Within r2SCAN, Bi2RuTiO6 (space group R-3m) (at 3 GPa) is found to have an average volume per atom of 13 Å³/atom.
Within r2SCAN+D3(BJ), tetragonal FeI₄ (space group I-42m, no. 121) is found to have an average volume per atom of 38 Å³/atom.